Computed values

When Bi7AuGe8Te20 in Cm is calculated with r2SCAN+rVV10, the formation energy is -0.12 eV/atom.
When triclinic Ag7NiSb8S8 in P1 is calculated with r2SCAN+rVV10, the density is 5.52 g/cm³, the energy above competing phases is 101 meV/atom and the cohesive energy is 3.19 eV/atom.